Crystal & Case & Method & Remark & Result \\
\hline
[Co(NH$_3$)$_6$]²⁺ in aqueous solution & octahedral, S = 3/2 & ωB97M-V/SMD//B3LYP-D4 with no outer waters & - & Co–N(ammine) Wiberg bond order 0.18 \\
monoclinic HfO$_2$ of space group P21/c doped with Al (3.12% of cation sites) and Gd (3.12% of cation sites), compensated by vacancies on 1.56% of O sites & stress-free, Hf$_{30}$AlGdO$_{63}$ SQS supercell, one configuration & HSE06 & not checked against measurements & min(a$_{pc}$, b$_{pc}$, c$_{pc}$) 5.139 Å; intermediate pseudocubic lattice parameter 5.175 Å; maximum pseudocubic lattice parameter 5.290 Å \\
2H-AlN & N vacancy defect ($\mathrm{Vac_{N}}$), M$_{tot}$ = 0 μ_B at q = +1, M$_{tot}$ = 1 μ_B at q = 0 & HSE06 & the carrier changes its orbital on the way; such barriers missed their lab check, and real ones can be far lower & Marcus activation energy for electron capture by the defect in charge state +1 0.05 eV \\
AlMe3 adsorbed on amorphous SiO2 with 4.1 OH per nm² & coverage 0.69 × 10¹⁴ cm⁻², molecular state & ωB97M-V//r2SCAN+rVV10 & the same calculation in r2SCAN+rVV10 missed its lab check; one small patch, and a learned potential made the glass; counts from the monomer, though the vapour can be largely dimers; the surface is metastable, as it has a lower form; at best metastable, as a reacted form is lower in r2SCAN+rVV10 & ΔE$_{ads}$ (negative means binding) -1.09 eV \\